Q: What does PET-MAD-S 1.6 (machine-learned potential) give for Ag5Al2 (I4/mmm, no. 139) (remark: without LO-TO splitting)?
A: The highest-frequency Γ mode without LO–TO splitting is 241 1/cm.

Q: What does DFT (LDA) give for neutral interstitial Pd (Pd(i)) in Au2Pd3Sr (P6/mmm, no. 191) (cell size N_atoms = 36)?
A: The mean density of states in a window of roughly ±0.4 eV centred on EF is 0.628 states/eV per atom.

Task: estimate the DFT-HSE06 result for Lu on the Ba site (Lu(Ba)) in cubic BaO3Zr (Pm-3m, no. 221) (site fraction 1/8) (remark: doubtful: it includes the strain energy of another functional's geometry).
Answer: substitution energy E_sub 2.4 eV

Task: estimate the DFT-r2SCAN result for the InPd2RhSn2Y3(110) surface (Amm2, no. 38) (t_film = 7.1 Å).
Answer: vacuum work function 3.5 eV

Task: estimate the DFT-PBEsol result for FeNi4 (C2/m).
Answer: cell parameter a 8.165 Å, lattice parameter b 2.453 Å, cell length c 6.035 Å, density ρ 9.162 g/cm³, average nearest-neighbor distance 2.452 Å and β angle of the conventional unit cell 119.4 °
As measured, Fe0.2Ni0.8 (alloy, fcc, Fm-3m) has a density of 8.65 g/cm³ (298 K).

Q: What does DFT (LDA) give for the BRu(010) surface (Immm, no. 71) (t_film = 12.3 Å)?
A: The vacuum work function is 5.7 eV.

Q: What does DFT-r2SCAN give for the AuCu4(010) surface (Immm, no. 71) (t_film = 5.3 Å)?
A: The mean density of states in a window of roughly ±0.2 eV centred on EF is 0.287 states/eV per atom.

Q: What does PET-MAD-S 1.6 (machine-learned potential) give for a neutral Pt vacancy (12-fold site) in CoPt4Ni3Si4 (Pm) (24-atom cell, from the pure elements)?
A: The formation energy E_f is 1.2 eV.

Task: estimate the PBEsol+D3 result for the CuInS2(100) surface (Pnma, no. 62) (t_film = 6.4 Å).
Answer: ionization potential 5.7 eV
In the lab, CuInS2 (I-42d) shows an ionisation energy of 5.05 eV.

Q: What does GAM give for Ni4Sc3Y (R-3m, no. 166) (remark: doubtful: it includes the strain energy of another functional's geometry)?
A: The ΔHf is -0.3 eV/atom.

Q: What does mBEEF give for Ti3Fe3AsP2 (P-62m)?
A: The V/N is 12 Å³/atom.

Task: estimate the DFT-HSE06 result for N on the C site (N(C)) in CGe3Si4 (Pmm2, no. 25) (site fraction 1/4) (remark: doubtful: it includes the strain energy of another functional's geometry).
Answer: substitution energy E_sub -1.2 eV